Relaxed structures from a DFT study of Cu on Mg's site in Mg3CdTe4 (P-43m)

They can include metastable forms and reference structures, such as a clean host or a free molecule. Learned potentials proposed many of the starting structures, and made any amorphous part.

A periodic cell (Cd6CuMg17Te24, charge -1), relaxed in r2SCAN+rVV10:
48
Lattice="6.4584 -6.4584 6.4584 6.4584 -6.4584 -6.4584 6.4584 12.9167 0" pbc="T T T"
Cd 6.53 -6.404 -6.408
Te 11.274 -1.641 -4.827
Te 8.084 1.624 -4.827
Te 11.298 4.83 -4.828
Te 7.999 -4.723 -4.718
Mg 9.638 -6.417 -3.263
Cu 6.462 -3.226 -3.23
Mg 9.632 -0.052 -3.201
Mg 6.447 3.217 -3.225
Mg 12.931 3.23 -3.228
Mg 9.755 6.507 -3.201
Te 4.927 -4.721 -1.737
Te 8.004 -1.741 -1.734
Te 8.111 4.835 -1.654
Te 11.293 -11.288 -1.623
Te 8.111 -8.102 -1.621
Te 11.28 -4.845 -1.62
Te 1.641 -1.627 -1.625
Te 14.553 -1.644 -1.644
Te 4.81 1.631 -1.618
Te 11.274 1.616 -1.647
Cd 6.429 -6.398 -0.072
Mg 3.291 -3.254 -0.052
Cd 6.492 -0.075 -0.069
Mg 9.747 -9.65 0.043
Mg 9.631 -3.215 -0.048
Mg 16.148 -3.232 0.014
Cd 12.922 0.001 0.006
Mg 3.175 3.186 0.04
Mg 9.688 3.226 0
Cd 6.463 6.445 0.001
Cd 12.855 -6.522 0.054
Te 8.101 -4.845 1.636
Te 4.813 -1.622 1.635
Te 11.268 -1.647 1.619
Te 8.079 1.616 1.613
Te 14.565 1.633 1.634
Te 11.295 4.836 1.615
Te 8.111 8.097 1.614
Te 11.378 -8.195 1.743
Mg 9.736 -6.504 3.196
Mg 6.46 -3.23 3.22
Mg 9.677 -0.008 3.223
Mg 6.443 3.206 3.227
Mg 12.93 3.243 3.225
Mg 9.701 6.463 3.227
Te 8.089 -1.632 4.831
Te 11.283 1.632 4.816

A periodic cell (Cd6CuMg17Te24, charge +3), relaxed in r2SCAN+rVV10:
48
Lattice="6.4584 -6.4584 6.4584 6.4584 -6.4584 -6.4584 6.4584 12.9167 0" pbc="T T T"
Te 11.345 -1.68 -4.783
Te 8.063 1.629 -4.763
Te 11.285 4.818 -4.762
Te 8.037 -4.776 -4.62
Cu 6.464 -3.243 -3.359
Mg 9.745 -0.003 -3.282
Mg 9.612 6.455 -3.277
Mg 9.75 -6.551 -3.232
Mg 12.954 3.187 -3.226
Te 4.917 -4.675 -1.85
Te 7.98 -1.782 -1.849
Te 11.272 -11.243 -1.584
Te 8.128 -8.121 -1.624
Te 11.316 -4.951 -1.599
Te 14.558 -1.656 -1.636
Te 4.769 1.649 -1.612
Te 11.279 1.611 -1.637
Te 8.075 4.827 -1.644
Cd 6.465 -6.427 -0.138
Mg 9.683 -3.299 -0.101
Mg 3.212 -3.174 -0.107
Cd 6.442 -0.05 -0.134
Mg 16.136 -3.243 0.02
Cd 12.911 -0.028 -0.008
Mg 9.672 3.219 -0.022
Cd 6.453 6.464 -0.005
Cd 12.984 -6.521 0.079
Cd 19.285 0.028 0.065
Mg 3.238 3.243 0.077
Mg 16.125 3.202 0.08
Te 8.044 -4.813 1.562
Te 4.853 -1.661 1.559
Te 11.212 -1.672 1.569
Te 8.088 1.539 1.566
Te 11.261 4.912 1.551
Te 8.139 8.118 1.575
Te 14.469 1.663 1.668
Te 11.317 -8.162 1.866
Mg 9.605 -6.384 3.248
Mg 6.448 -3.238 3.211
Mg 12.85 -3.204 3.232
Mg 9.689 -0.028 3.233
Mg 12.844 3.316 3.234
Mg 9.665 6.471 3.226
Mg 6.498 3.123 3.252
Te 11.264 1.635 4.826
Te 8.024 -7.996 4.851
Te 8.08 -1.69 4.874

A periodic cell (Cd6CuMg17Te24, charge +3, atomic moments summing to 1.3 μB), relaxed in r2SCAN+rVV10 with forces of up to 0.12 eV/Å left:
48
Lattice="6.4584 -6.4584 6.4584 6.4584 -6.4584 -6.4584 6.4584 12.9167 0" pbc="T T T"
Te 8.057 1.612 -4.731
Te 11.253 4.788 -4.699
Te 8.279 -4.434 -4.388
Mg 9.878 0.03 -3.444
Cu 6.148 -3.308 -3.309
Mg 9.608 6.498 -3.265
Mg 12.95 3.181 -3.175
Mg 9.773 -6.522 -3.037
Te 8.367 -2.371 -2.419
Te 4.776 -4.698 -1.719
Te 4.74 1.666 -1.665
Te 8.076 4.833 -1.679
Te 11.244 -11.17 -1.64
Te 11.491 -4.934 -1.573
Te 14.651 -1.589 -1.557
Te 11.266 1.573 -1.635
Te 14.525 4.829 -1.571
Mg 9.693 3.262 -0.079
Cd 12.846 6.493 -0.07
Cd 6.537 6.556 -0.067
Mg 9.79 -3.443 -0.012
Mg 3.161 -3.163 -0.02
Cd 12.905 -0.038 -0.004
Mg 3.32 3.38 -0.009
Mg 16.131 -3.274 0.074
Mg 16.077 3.204 0.071
Cd 12.996 -6.585 0.163
Cd 6.089 0.426 0.385
Te 8.01 -4.804 1.568
Te 11.196 -1.658 1.558
Te 8.197 1.649 1.631
Te 5.067 4.786 1.609
Te 11.227 4.885 1.579
Te 8.112 8.141 1.623
Te 4.779 -1.632 1.653
Te 14.462 1.649 1.65
Te 11.229 -8.146 1.795
Mg 9.556 -6.407 3.227
Mg 6.493 -3.188 3.233
Mg 12.853 -3.17 3.213
Mg 12.844 3.279 3.198
Mg 9.676 6.507 3.214
Mg 9.721 -0.021 3.258
Mg 6.639 3.228 3.328
Te 11.263 1.664 4.835
Te 14.482 4.878 4.833
Te 8.098 -1.625 4.853
Cd 12.468 6.177 6.196

A periodic cell (Cd6CuMg17Te24, atomic moments summing to 0.7 μB), relaxed in r2SCAN+rVV10:
48
Lattice="6.4584 -6.4584 6.4584 6.4584 -6.4584 -6.4584 6.4584 12.9167 0" pbc="T T T"
Cd 6.469 -6.411 -6.361
Te 11.315 -1.637 -4.804
Te 8.089 1.651 -4.806
Te 11.292 4.801 -4.803
Te 8.03 -4.767 -4.638
Mg 9.717 -6.492 -3.235
Cu 6.46 -3.235 -3.235
Mg 9.701 0.006 -3.239
Mg 12.965 3.214 -3.227
Mg 9.68 6.446 -3.237
Te 4.89 -4.754 -1.81
Te 8.021 -1.703 -1.816
Te 14.568 -1.643 -1.652
Te 11.297 -11.271 -1.596
Te 8.154 -8.127 -1.603
Te 11.316 -4.887 -1.607
Te 11.298 1.63 -1.638
Te 4.773 1.666 -1.602
Te 8.082 4.815 -1.645
Cd 6.457 -6.416 -0.113
Mg 3.27 -3.224 -0.093
Mg 9.644 -3.241 -0.099
Cd 6.469 -0.048 -0.109
Mg 16.153 -3.234 -0.001
Cd 12.919 -0.02 -0.005
Mg 9.688 3.225 -0.007
Cd 6.468 6.464 -0.003
Mg 9.738 -9.697 0.101
Cd 12.919 -6.52 0.099
Mg 3.187 3.226 0.101
Te 8.076 -4.815 1.591
Te 11.231 -1.657 1.585
Te 4.844 -1.647 1.587
Te 8.088 1.585 1.587
Te 11.288 4.874 1.579
Te 8.142 8.107 1.591
Te 14.523 1.63 1.654
Te 11.346 -8.153 1.826
Mg 9.662 -6.427 3.236
Mg 6.46 -3.23 3.228
Mg 12.871 -3.221 3.225
Mg 9.674 -0.023 3.228
Mg 6.479 3.178 3.23
Mg 12.896 3.273 3.222
Mg 9.707 6.476 3.23
Te 8.06 -8.043 4.847
Te 11.278 1.63 4.808
Te 8.087 -1.654 4.861

A periodic cell (Cd6CuMg17Te24, charge +2, atomic moments summing to 0.7 μB), relaxed in r2SCAN+rVV10:
48
Lattice="6.4584 -6.4584 6.4584 6.4584 -6.4584 -6.4584 6.4584 12.9167 0" pbc="T T T"
Cd 6.41 -6.396 -6.389
Te 8.091 1.617 -4.782
Te 11.289 4.839 -4.78
Te 8.047 -4.711 -4.664
Cu 6.461 -3.245 -3.292
Mg 9.719 -0.038 -3.264
Mg 9.663 6.497 -3.263
Mg 9.725 -6.476 -3.219
Mg 12.936 3.207 -3.224
Te 4.9 -4.652 -1.776
Te 8.009 -1.806 -1.782
Te 8.104 4.847 -1.652
Te 11.275 -11.25 -1.601
Te 8.115 -8.091 -1.631
Te 11.336 -4.915 -1.587
Te 14.57 -1.655 -1.634
Te 4.813 1.633 -1.632
Te 11.279 1.601 -1.644
Cd 6.47 -6.407 -0.094
Cd 6.45 -0.063 -0.095
Mg 9.706 -3.288 -0.048
Mg 3.208 -3.175 -0.042
Mg 16.152 -3.236 0.024
Cd 12.924 -0.018 -0.012
Mg 3.262 3.23 0.036
Mg 9.686 3.223 -0.031
Mg 16.128 3.221 0.044
Cd 6.466 6.461 -0.01
Cd 12.977 -6.536 0.074
Te 8.081 -4.825 1.607
Te 11.252 -1.656 1.601
Te 4.837 -1.636 1.607
Te 8.104 1.56 1.566
Te 11.27 4.894 1.561
Te 8.121 8.105 1.606
Te 14.491 1.667 1.658
Te 4.887 4.781 1.663
Te 11.333 -8.202 1.805
Mg 9.654 -6.442 3.249
Mg 6.459 -3.23 3.224
Mg 12.899 -3.213 3.226
Mg 9.698 -0.01 3.228
Mg 6.508 3.141 3.243
Mg 12.866 3.305 3.235
Mg 9.684 6.467 3.232
Te 11.279 1.64 4.83
Te 8.038 -8.015 4.863
Te 8.108 -1.673 4.856

A periodic cell (Cd6CuMg17Te24, charge +2, atomic moments summing to 1.9 μB), relaxed in r2SCAN+rVV10:
48
Lattice="6.4584 -6.4584 6.4584 6.4584 -6.4584 -6.4584 6.4584 12.9167 0" pbc="T T T"
Te 8.09 1.624 -4.789
Te 11.29 4.833 -4.784
Te 8 -4.704 -4.688
Mg 9.72 -0.026 -3.268
Mg 9.661 6.485 -3.261
Mg 9.699 -6.465 -3.206
Cu 6.455 -3.234 -3.236
Mg 12.936 3.201 -3.231
Te 4.911 -4.691 -1.771
Te 8.01 -1.773 -1.783
Te 8.101 4.841 -1.651
Te 11.273 -11.259 -1.621
Te 8.105 -8.099 -1.628
Te 11.325 -4.895 -1.6
Te 14.571 -1.653 -1.632
Te 4.816 1.635 -1.625
Te 11.282 1.604 -1.646
Cd 6.474 -6.429 -0.053
Cd 6.447 -0.043 -0.056
Mg 9.701 -3.278 -0.033
Mg 3.218 -3.186 -0.029
Mg 16.152 -3.235 0.021
Cd 12.924 -0.019 -0.018
Mg 3.246 3.246 0.036
Mg 9.689 3.224 -0.033
Mg 16.137 3.206 0.039
Cd 6.464 6.462 -0.018
Cd 12.986 -6.516 0.053
Cd 19.315 0.044 0.051
Te 8.096 -4.832 1.615
Te 4.822 -1.628 1.614
Te 11.259 -1.649 1.601
Te 8.114 1.57 1.57
Te 11.263 4.881 1.571
Te 8.117 8.097 1.6
Te 14.495 1.666 1.66
Te 4.884 4.785 1.66
Te 11.374 -8.21 1.769
Mg 6.46 -3.23 3.224
Mg 12.901 -3.21 3.225
Mg 9.704 -0.007 3.227
Mg 6.514 3.152 3.236
Mg 12.861 3.296 3.234
Mg 9.678 6.463 3.227
Mg 9.679 -6.454 3.255
Te 8.11 -1.664 4.835
Te 11.276 1.64 4.83
Te 8.053 -8.034 4.856

A periodic cell (Cd12CuMg35Te48, charge -1), relaxed in r2SCAN+rVV10:
96
Lattice="6.4584 12.9167 6.4584 6.4584 6.4584 -12.9167 -6.4584 12.9167 -6.4584" pbc="T T T"
Cd 0.043 19.443 -19.301
Te 1.543 21.111 -17.631
Mg 3.168 19.415 -16.175
Mg 3.236 12.913 -16.134
Mg 0.002 16.155 -16.145
Te 4.81 21.007 -14.558
Te 4.804 27.451 -14.563
Te 1.633 17.741 -14.544
Cd -0.048 19.44 -12.989
Mg 3.176 22.627 -12.966
Mg 3.292 9.717 -12.86
Cd 0.012 12.918 -12.915
Mg 3.226 16.137 -12.922
Mg -3.219 16.153 -12.92
Cd 6.448 25.835 -12.916
Cd 6.411 12.848 -12.849
Te 1.65 14.535 -11.267
Te 4.828 17.731 -11.282
Te -1.617 17.752 -11.299
Te 1.636 21 -11.293
Te 4.816 24.179 -11.296
Te 8.096 27.461 -11.277
Te 4.92 11.175 -11.173
Mg 3.292 6.503 -9.657
Mg 0.015 9.69 -9.683
Cu 6.459 9.686 -9.687
Mg -3.233 12.914 -9.672
Mg 3.285 12.86 -9.718
Mg 9.632 12.858 -9.656
Mg -0.005 16.139 -9.692
Mg 6.461 16.126 -9.687
Mg 3.224 19.372 -9.697
Mg 9.697 19.377 -9.674
Mg 6.464 22.61 -9.684
Mg 3.23 25.825 -9.703
Te 4.915 8.197 -8.202
Te 8.005 11.166 -8.198
Te 1.645 11.282 -8.089
Te 4.828 14.534 -8.095
Te -1.651 14.563 -8.08
Te 1.635 17.735 -8.091
Te 8.093 17.734 -8.091
Te 4.822 21.008 -8.094
Te 11.285 21.01 -8.084
Te 1.634 24.193 -8.099
Te 8.112 24.185 -8.075
Te 4.823 27.459 -8.099
Cd 0.018 6.462 -6.464
Mg -3.233 9.697 -6.453
Mg 3.285 9.651 -6.511
Cd 6.511 12.839 -6.535
Cd -0.005 12.91 -6.465
Mg 3.24 16.13 -6.467
Cd -0.011 19.365 -6.451
Cd 6.476 19.386 -6.45
Mg 3.23 22.604 -6.455
Mg -3.29 16.11 -6.407
Mg 9.692 16.138 -6.449
Te 1.652 8.102 -4.834
Te -1.647 11.294 -4.812
Te 4.829 11.279 -4.841
Te 1.636 14.549 -4.823
Te 8.085 14.524 -4.845
Te -1.647 17.732 -4.823
Te 4.829 17.739 -4.827
Te 11.283 17.741 -4.826
Te 1.633 21.009 -4.817
Te 8.11 21.013 -4.815
Te 4.824 24.2 -4.819
Mg 0.004 3.23 -3.213
Mg 3.226 6.444 -3.234
Mg -0.005 9.68 -3.233
Mg 6.457 9.68 -3.25
Mg 3.239 12.903 -3.244
Mg -0.012 16.139 -3.232
Mg 6.48 16.14 -3.242
Mg 3.233 19.37 -3.227
Mg -0.003 22.603 -3.21
Te 1.635 4.826 -1.625
Te -1.62 8.077 -1.621
Te 4.824 8.091 -1.64
Te 1.639 11.278 -1.637
Te 4.829 14.552 -1.644
Te 1.632 17.735 -1.635
Te 8.11 17.749 -1.649
Te 4.822 21.014 -1.634
Te 1.618 24.212 -1.614
Mg 3.224 9.674 0.006
Cd -0.009 12.921 -0.01
Cd 6.465 12.918 0
Mg 3.237 16.145 0
Te 1.637 8.079 1.636
Te 4.827 11.279 1.634
Te 1.64 14.549 1.636
Te 8.099 14.555 1.635
Te 4.834 17.743 1.632

A periodic cell (Cd12CuMg35Te48, charge +1, atomic moments summing to 1.3 μB), relaxed in r2SCAN+rVV10 with forces of up to 0.13 eV/Å left:
96
Lattice="6.4584 12.9167 6.4584 6.4584 6.4584 -12.9167 -6.4584 12.9167 -6.4584" pbc="T T T"
Te 1.554 21.098 -17.597
Mg 3.238 12.91 -16.127
Mg 3.232 19.386 -16.117
Mg 3.217 25.788 -16.138
Te 1.632 17.728 -14.551
Te 4.852 14.502 -14.503
Te 4.801 27.441 -14.535
Cd 0.02 19.431 -12.981
Cd 6.422 6.516 -12.853
Mg 3.22 9.709 -12.883
Cd 6.491 12.865 -12.854
Mg 3.241 16.135 -12.909
Mg 3.226 22.589 -12.939
Te 1.63 14.544 -11.279
Te 8.099 14.541 -11.25
Te 4.825 17.747 -11.281
Te -1.627 17.783 -11.331
Te 1.629 21.016 -11.291
Te 8.101 21.021 -11.268
Te 4.811 24.196 -11.299
Te 8.098 27.458 -11.263
Te 4.892 11.182 -11.167
Mg 3.238 6.502 -9.698
Cu 6.449 9.695 -9.742
Mg -3.247 12.923 -9.675
Mg 3.219 12.904 -9.684
Mg -0.011 16.166 -9.699
Mg 6.461 16.167 -9.683
Mg 3.228 19.383 -9.69
Mg 9.69 19.391 -9.672
Mg 0.004 22.603 -9.683
Mg 6.454 22.613 -9.683
Mg 3.218 25.819 -9.696
Mg 6.455 29.046 -9.683
Te 4.933 8.207 -8.208
Te 8 11.132 -8.196
Te 1.608 11.289 -8.09
Te -1.654 14.563 -8.078
Te 4.822 14.55 -8.109
Te 1.631 17.745 -8.09
Te 8.096 17.755 -8.081
Te 4.815 21.02 -8.092
Te 11.282 21.042 -8.064
Te 1.628 24.198 -8.088
Te 8.088 24.207 -8.074
Te 4.81 27.458 -8.104
Mg 3.246 9.705 -6.495
Cd 6.436 12.861 -6.529
Mg 9.676 16.145 -6.456
Mg 3.231 16.154 -6.453
Cd 6.446 19.387 -6.463
Mg 3.22 22.608 -6.452
Cd 6.44 25.834 -6.454
Mg -3.243 9.691 -6.438
Cd -0.011 12.93 -6.44
Mg -3.239 16.145 -6.409
Cd 0.01 19.391 -6.449
Te 1.657 8.088 -4.851
Te 8.08 14.499 -4.873
Te -1.639 11.281 -4.805
Te 4.832 11.271 -4.833
Te 1.644 14.55 -4.822
Te -1.614 17.736 -4.812
Te 11.277 17.741 -4.804
Te 4.828 17.751 -4.82
Te 1.63 21.027 -4.796
Te 8.071 21.023 -4.817
Te 4.803 24.208 -4.814
Mg 6.469 16.136 -3.253
Mg 0 3.233 -3.233
Mg 3.238 6.461 -3.227
Mg 0.009 9.666 -3.213
Mg 3.239 12.918 -3.227
Mg 0.021 16.143 -3.216
Mg 3.225 19.378 -3.22
Mg -0.012 22.616 -3.195
Mg 6.428 22.611 -3.225
Te 1.639 4.805 -1.615
Te 4.824 8.093 -1.628
Te 1.644 11.276 -1.629
Te -1.612 14.546 -1.627
Te 4.835 14.559 -1.635
Te 1.642 17.741 -1.625
Te 8.106 17.758 -1.649
Te 4.805 21.02 -1.625
Te 1.611 24.242 -1.574
Mg 3.239 9.689 0.013
Cd 0.019 12.918 0.013
Cd 6.461 12.921 0.001
Mg 3.236 16.148 0.006
Mg 9.69 16.147 -0.01
Cd 0.009 19.37 0.01
Cd 6.448 19.378 -0.008
Te 8.094 14.56 1.634
Te 4.83 17.746 1.637
Te 4.827 11.294 1.652

A periodic cell (Cd12CuMg35Te48, atomic moments summing to 0.7 μB), relaxed in r2SCAN+rVV10:
96
Lattice="6.4584 12.9167 6.4584 6.4584 6.4584 -12.9167 -6.4584 12.9167 -6.4584" pbc="T T T"
Te 1.558 21.076 -17.555
Mg 3.243 12.894 -16.113
Mg 3.231 19.359 -16.122
Te 4.853 14.512 -14.513
Te 1.636 17.705 -14.549
Cd -0.013 19.421 -13.014
Mg 3.196 22.609 -13
Mg 3.241 16.127 -12.906
Cd 6.457 25.819 -12.91
Cd 6.467 6.509 -12.812
Mg 3.265 9.695 -12.825
Cd 6.454 12.868 -12.816
Te 1.617 14.555 -11.271
Te -1.633 17.776 -11.326
Te 4.826 17.75 -11.287
Te 1.623 21.02 -11.334
Te 4.807 24.17 -11.315
Te 8.1 27.433 -11.26
Te 4.896 11.208 -11.127
Cu 6.456 9.697 -9.686
Mg -3.24 12.93 -9.658
Mg 3.226 12.922 -9.686
Mg -0.032 16.167 -9.689
Mg 6.466 16.167 -9.688
Mg 3.216 19.395 -9.716
Mg 9.71 19.397 -9.656
Mg 6.463 22.616 -9.683
Mg 3.224 25.811 -9.716
Mg 6.455 29.032 -9.686
Te 4.901 8.153 -8.267
Te 8.029 11.202 -8.251
Te 1.61 11.298 -8.098
Te 4.815 14.575 -8.107
Te 1.63 17.757 -8.106
Te 8.099 17.754 -8.086
Te 4.811 21.017 -8.102
Te 1.624 24.195 -8.106
Te 4.812 27.439 -8.103
Te -1.676 14.586 -8.047
Te 11.301 21.03 -8.038
Te 8.114 24.178 -8.05
Cd 6.474 12.873 -6.563
Cd 0.007 6.457 -6.46
Mg 3.273 9.686 -6.548
Mg 9.682 16.135 -6.464
Mg 3.226 16.166 -6.462
Cd 0.007 19.396 -6.461
Cd 6.447 19.385 -6.466
Mg 3.222 22.613 -6.46
Cd 6.457 25.823 -6.455
Mg 3.236 29.055 -6.465
Mg -3.243 9.68 -6.434
Cd -0.019 12.93 -6.447
Mg -3.278 16.152 -6.356
Te 1.677 8.097 -4.863
Te 4.839 11.275 -4.877
Te 8.083 14.509 -4.87
Te -1.631 11.269 -4.808
Te 1.647 14.554 -4.831
Te 4.823 17.748 -4.821
Te 11.276 17.714 -4.815
Te -1.611 17.756 -4.812
Te 1.636 21.027 -4.806
Te 8.071 21.005 -4.809
Te 4.802 24.21 -4.811
Mg 6.458 9.687 -3.26
Mg 3.249 12.903 -3.254
Mg 6.466 16.125 -3.256
Mg 0.011 3.233 -3.199
Mg 3.229 6.453 -3.226
Mg 0.02 9.656 -3.225
Mg 0.02 16.146 -3.226
Mg -3.226 19.378 -3.225
Mg 3.228 19.377 -3.222
Mg 9.683 19.365 -3.24
Mg 0.009 22.628 -3.197
Mg 6.435 22.607 -3.226
Te 1.636 4.827 -1.592
Te 4.827 8.104 -1.644
Te 1.649 11.28 -1.643
Te -1.613 14.541 -1.642
Te 4.829 14.546 -1.644
Te 1.648 17.733 -1.625
Te 8.092 17.727 -1.643
Te -1.627 21.006 -1.628
Te 4.811 21.013 -1.622
Te 1.625 24.238 -1.573
Mg 3.248 9.7 0.004
Cd 0.025 12.92 0.007
Cd 6.47 12.923 0.001
Mg 3.25 16.144 0.008
Te 1.652 8.113 1.645
Te 8.096 14.561 1.646
Te 4.843 17.738 1.649
Te 4.835 11.299 1.651
Te 1.653 14.559 1.651

A periodic cell (Cd6CuMg17Te24, charge +1, net moment 2 μB), relaxed in HSE06:
48
Lattice="6.4584 -6.4584 6.4584 6.4584 -6.4584 -6.4584 6.4584 12.9167 0" pbc="T T T"
Cd 6.412 -6.397 -6.384
Te 8.096 1.624 -4.787
Te 11.286 4.832 -4.784
Te 8.082 -4.719 -4.671
Cu 6.461 -3.248 -3.304
Mg 9.717 -0.044 -3.27
Mg 9.664 6.499 -3.264
Mg 9.728 -6.479 -3.209
Mg 12.93 3.2 -3.227
Te 4.875 -4.66 -1.768
Te 8.037 -1.795 -1.778
Te 8.106 4.849 -1.652
Te 11.275 -11.255 -1.608
Te 8.109 -8.098 -1.63
Te 11.338 -4.906 -1.587
Te 14.569 -1.652 -1.64
Te 4.817 1.637 -1.633
Te 11.273 1.598 -1.648
Cd 6.477 -6.407 -0.08
Cd 6.443 -0.062 -0.081
Mg 9.707 -3.287 -0.032
Mg 3.207 -3.181 -0.024
Mg 16.152 -3.233 0.016
Cd 12.919 -0.021 -0.014
Mg 3.26 3.24 0.039
Mg 9.689 3.225 -0.03
Mg 16.127 3.212 0.046
Cd 6.467 6.466 -0.012
Cd 12.975 -6.533 0.079
Te 8.082 -4.823 1.613
Te 4.835 -1.641 1.615
Te 11.256 -1.65 1.598
Te 8.103 1.564 1.563
Te 14.492 1.656 1.645
Te 4.889 4.793 1.648
Te 11.274 4.888 1.563
Te 8.118 8.101 1.608
Te 11.302 -8.197 1.801
Mg 6.46 -3.23 3.235
Mg 12.905 -3.205 3.223
Mg 9.693 -0.015 3.229
Mg 6.507 3.159 3.233
Mg 12.869 3.289 3.229
Mg 9.689 6.469 3.231
Mg 9.649 -6.439 3.258
Te 8.108 -1.667 4.847
Te 11.276 1.641 4.821
Te 8.038 -8.024 4.867

A periodic cell (Cd6CuMg17Te24, net moment 1 μB), relaxed in HSE06:
48
Lattice="6.4584 -6.4584 6.4584 6.4584 -6.4584 -6.4584 6.4584 12.9167 0" pbc="T T T"
Cd 6.468 -6.414 -6.365
Te 11.317 -1.635 -4.806
Te 8.088 1.653 -4.808
Te 11.294 4.8 -4.806
Te 8.043 -4.783 -4.644
Mg 9.723 -6.497 -3.227
Cu 6.462 -3.236 -3.236
Mg 9.708 0.014 -3.244
Mg 12.965 3.216 -3.228
Mg 9.673 6.438 -3.244
Te 4.879 -4.768 -1.81
Te 8.032 -1.688 -1.812
Te 14.565 -1.639 -1.65
Te 11.297 -11.272 -1.595
Te 8.15 -8.126 -1.601
Te 11.318 -4.884 -1.606
Te 11.302 1.635 -1.638
Te 4.777 1.664 -1.6
Te 8.079 4.813 -1.643
Cd 6.456 -6.42 -0.107
Mg 3.269 -3.224 -0.091
Mg 9.646 -3.24 -0.097
Cd 6.469 -0.043 -0.103
Mg 16.152 -3.234 -0.004
Cd 12.917 -0.02 -0.006
Mg 9.689 3.225 -0.007
Cd 6.468 6.464 -0.005
Mg 9.735 -9.696 0.099
Cd 12.919 -6.516 0.095
Mg 3.189 3.226 0.099
Te 8.075 -4.816 1.588
Te 11.235 -1.655 1.585
Te 4.845 -1.648 1.589
Te 8.089 1.585 1.588
Te 11.289 4.87 1.582
Te 8.14 8.107 1.591
Te 14.521 1.627 1.651
Te 11.336 -8.141 1.826
Mg 9.654 -6.422 3.242
Mg 6.46 -3.232 3.229
Mg 12.87 -3.222 3.224
Mg 9.674 -0.024 3.228
Mg 6.48 3.181 3.229
Mg 12.896 3.269 3.222
Mg 9.707 6.477 3.229
Te 8.058 -8.046 4.847
Te 11.279 1.629 4.808
Te 8.086 -1.653 4.862

A periodic cell (Cd6CuMg17Te24, charge -1), relaxed in HSE06:
48
Lattice="6.4584 -6.4584 6.4584 6.4584 -6.4584 -6.4584 6.4584 12.9167 0" pbc="T T T"
Cd 6.526 -6.407 -6.411
Te 11.277 -1.638 -4.826
Te 8.086 1.623 -4.826
Te 11.296 4.829 -4.828
Te 8.014 -4.737 -4.732
Mg 9.643 -6.422 -3.262
Cu 6.462 -3.23 -3.23
Mg 9.637 -0.048 -3.2
Mg 12.931 3.231 -3.229
Mg 9.748 6.502 -3.201
Te 4.912 -4.737 -1.722
Te 8.015 -1.728 -1.723
Te 8.106 4.831 -1.651
Te 11.29 -11.289 -1.624
Te 8.107 -8.1 -1.623
Te 11.279 -4.842 -1.622
Te 1.642 -1.626 -1.625
Te 14.552 -1.643 -1.642
Te 4.814 1.631 -1.621
Te 11.278 1.619 -1.646
Cd 6.431 -6.402 -0.066
Cd 6.492 -0.069 -0.065
Mg 9.741 -9.651 0.04
Cd 12.858 -6.518 0.049
Mg 3.286 -3.254 -0.047
Mg 9.635 -3.214 -0.045
Mg 16.148 -3.232 0.013
Cd 12.92 0 0.004
Mg 3.182 3.186 0.038
Mg 9.689 3.225 -0.002
Cd 6.464 6.446 0.001
Te 8.1 -4.84 1.635
Te 4.816 -1.624 1.634
Te 11.27 -1.644 1.62
Te 8.082 1.619 1.613
Te 14.561 1.632 1.633
Te 11.295 4.834 1.614
Te 8.109 8.094 1.618
Te 11.366 -8.183 1.729
Mg 9.733 -6.499 3.196
Mg 6.458 -3.232 3.221
Mg 12.906 -3.24 3.231
Mg 9.678 -0.006 3.224
Mg 6.444 3.206 3.226
Mg 12.931 3.244 3.225
Mg 9.701 6.46 3.226
Te 8.09 -1.635 4.831
Te 11.286 1.634 4.818

A periodic cell (Cd6CuMg17Te24, charge +3, net moment 2 μB), relaxed in HSE06:
48
Lattice="6.4584 -6.4584 6.4584 6.4584 -6.4584 -6.4584 6.4584 12.9167 0" pbc="T T T"
Te 8.059 1.623 -4.743
Te 11.242 4.791 -4.7
Te 8.336 -4.42 -4.367
Mg 9.888 0.074 -3.457
Cu 6.144 -3.328 -3.335
Mg 9.59 6.496 -3.267
Mg 12.94 3.181 -3.18
Mg 9.797 -6.536 -3.019
Te 8.435 -2.407 -2.472
Te 4.754 -4.682 -1.71
Te 4.751 1.668 -1.664
Te 8.07 4.833 -1.667
Te 11.231 -11.168 -1.645
Te 11.488 -4.933 -1.564
Te 14.642 -1.593 -1.564
Te 11.267 1.58 -1.63
Te 14.52 4.834 -1.582
Mg 9.695 3.263 -0.075
Cd 12.859 6.488 -0.056
Cd 6.529 6.557 -0.064
Mg 9.807 -3.449 0.006
Cd 12.904 -0.042 -0.004
Mg 3.341 3.394 -0.022
Mg 9.601 9.768 0
Mg 16.132 -3.266 0.064
Mg 16.055 3.196 0.065
Cd 13.011 -6.578 0.156
Cd 6.091 0.429 0.39
Te 8.015 -4.797 1.571
Te 11.203 -1.66 1.567
Te 8.199 1.643 1.632
Te 14.449 1.645 1.648
Te 5.053 4.785 1.632
Te 11.226 4.891 1.576
Te 8.103 8.138 1.627
Te 4.785 -1.631 1.656
Te 11.206 -8.141 1.793
Mg 9.546 -6.396 3.244
Mg 6.49 -3.192 3.237
Mg 12.863 -3.169 3.212
Mg 12.835 3.273 3.195
Mg 9.668 6.506 3.212
Mg 9.722 -0.027 3.261
Mg 6.645 3.216 3.328
Te 11.261 1.661 4.835
Te 14.473 4.874 4.828
Te 8.098 -1.636 4.855
Cd 12.44 6.158 6.173
